{"formula": "MnBiS2Cl", "sg": "C2/m", "case": "neutral S-on-Cl antisite, 30-atom cell", "xc": "PBEsol", "total spin magnetic moment of the cell [μB]": 29, "maximum local spin moment [μB]": 4.222}
{"formula": "ordered Mg₀.₅Zn₀.₅GeO₃", "sg": "R3", "case": "Ga on the Ge site (site 2 of 2), 25% Ga", "xc": "r²SCAN+D3(BJ)", "total spin magnetic moment of the cell [μB]": 1, "maximum local spin moment [μB]": 0.111}
{"formula": "BiSbSeTe₂", "sg": "Cm", "case": "Br on the Te site (site 1 of 4), 1 in 12", "xc": "LDA", "remark": "doubtful", "total spin magnetic moment of the cell [μB]": 0.000, "maximum local spin moment [μB]": 0.000}
{"formula": "HfNI", "case": "neutral Hf vacancy in a sheet, under -2% of biaxial strain in its plane, 24-atom cell", "xc": "PBEsol", "remark": "doubtful: the moment doesn't fit the electron count, so bands are partly filled on this k-mesh", "total spin magnetic moment of the cell [μB]": 1.625, "maximum local spin moment [μB]": 0.297}
{"formula": "In3GaP4", "sg": "R3m", "case": "neutral Ga vacancy, 32-atom cell", "xc": "r2SCAN", "remark": "doubtful: the moment doesn't fit the electron count, so bands are partly filled on this k-mesh", "total spin magnetic moment of the cell [μB]": 1.318, "maximum local spin moment [μB]": 0.200}
{"formula": "beta-HgS", "sg": "F4̄3m", "case": "neutral native S interstitial, 32-atom cell", "xc": "r²SCAN+D3(BJ)", "remark": "doubtful", "total spin magnetic moment of the cell [μB]": 0.250, "maximum local spin moment [μB]": 0.053}
{"formula": "ordered In₀.₅Ga₀.₅AlO₃", "sg": "Cm", "case": "neutral vacant Al site (6-fold site), 30-atom cell", "xc": "PBEsol+D3(BJ)", "total spin magnetic moment of the cell [μB]": 3, "maximum local spin moment [μB]": 0.621}
{"formula": "CrCsS₂", "sg": "R3̄m", "case": "Sb on the S site, 1 in 14", "xc": "PBEsol", "remark": "doubtful: the moment doesn't fit the electron count, so bands are partly filled on this k-mesh", "total spin magnetic moment of the cell [μB]": 20.15, "maximum local spin moment [μB]": 2.727}
{"formula": "ordered Sb₂Se₀.₅S₂.₅", "sg": "P1", "case": "neutral Se antisite on the Sb site (site 2 of 4), 30-atom cell", "xc": "PBE+D3(BJ)", "remark": "doubtful: the moment doesn't fit the electron count, so bands are partly filled on this k-mesh", "total spin magnetic moment of the cell [μB]": 0.881, "maximum local spin moment [μB]": 0.178}
{"formula": "O₂Si", "sg": "P1", "case": "neutral interstitial H, 24-atom cell", "xc": "PBE", "total spin magnetic moment of the cell [μB]": 1, "maximum local spin moment [μB]": 0.886}
{"formula": "rhombohedral BaTiO3", "sg": "R3m", "case": "N substituting for O, 16.7% N", "xc": "PBE+U", "total spin magnetic moment of the cell [μB]": 1, "maximum local spin moment [μB]": 0.805}
{"formula": "C₂HfSi", "sg": "P3m1", "case": "neutral vacant Si site (site 2 of 3), 36-atom cell", "xc": "r2SCAN", "total spin magnetic moment of the cell [μB]": 2, "maximum local spin moment [μB]": 0.257}
{"formula": "BiS₃Sb", "case": "Pb on the Bi site in a sheet, 1 in 4", "xc": "LAK", "remark": "doubtful", "total spin magnetic moment of the cell [μB]": 0.986}
{"formula": "MnNi₆Se₈", "sg": "Fm3̄m", "case": "neutral vacant Se site (6-fold site), 30-atom cell", "xc": "PBE", "remark": "doubtful", "total spin magnetic moment of the cell [μB]": 4.799}
{"formula": "cubic O₃SrTi", "sg": "Pm3̄m", "case": "vanadium on the Ti site, 25% V", "xc": "TPSS", "total spin magnetic moment of the cell [μB]": 1, "maximum local spin moment [μB]": 0.697}
{"formula": "alpha-CaAlF5", "sg": "C2/c", "case": "Pb substituting for Al, 1 in 4", "xc": "PBE+D3(BJ)", "total spin magnetic moment of the cell [μB]": 1, "maximum local spin moment [μB]": 0.574}
{"formula": "21R-CSi", "sg": "R3m", "case": "Ga on the Si site (site 2 of 7), 14.3% Ga", "xc": "PBEsol", "remark": "doubtful", "total spin magnetic moment of the cell [μB]": 0.150, "maximum local spin moment [μB]": 0.058}
{"formula": "Mg3Pb3S5Se", "sg": "P3m1", "case": "In substituting for Pb (site 3 of 3), 1 in 12", "xc": "vdW-DF2", "total spin magnetic moment of the cell [μB]": 0.995, "maximum local spin moment [μB]": 0.243}
{"formula": "LiO₂Rh", "sg": "I4₁/amd", "case": "Zn on the Li site, 1 in 8", "xc": "PBE", "remark": "doubtful", "total spin magnetic moment of the cell [μB]": 0.223, "maximum local spin moment [μB]": 0.129}
{"formula": "Cs2ReCl6", "sg": "Fm-3m", "case": "Ga substituting for Re, 1 in 4", "xc": "PBEsol", "total spin magnetic moment of the cell [μB]": 8, "maximum local spin moment [μB]": 1.881}
{"formula": "BN", "case": "Zn on the B site in a sheet, under +1.6% of biaxial strain in its plane, 1 in 16", "xc": "PBEsol", "total spin magnetic moment of the cell [μB]": 1, "maximum local spin moment [μB]": 0.150}
{"formula": "AlGaMgO₄", "sg": "R3m", "case": "Ge on the Al site, 1 in 4", "xc": "PW91", "remark": "doubtful", "total spin magnetic moment of the cell [μB]": 0.124, "maximum local spin moment [μB]": 0.035}
{"formula": "WMoS3Te", "sg": "P3m1", "case": "neutral Te-on-Mo antisite (next to 3 S and 3 Te), 36-atom cell", "xc": "PBE+D3(BJ)", "remark": "doubtful", "total spin magnetic moment of the cell [μB]": 0.250, "maximum local spin moment [μB]": 0.075}
{"formula": "NbO₅Ta", "sg": "P2/m", "case": "P on the O site (next to 2 Nb), 1 in 20", "xc": "LDA", "total spin magnetic moment of the cell [μB]": 0.988, "maximum local spin moment [μB]": 0.574}